DFT results

Pb4SSe2Te (P2/m), neutral Se-on-S antisite, 32-atom cell
functional: DFT (r2SCAN)
average outward displacement of the defect's nearest neighbors: 0.058 Å
maximum host-atom displacement: 0.077 Å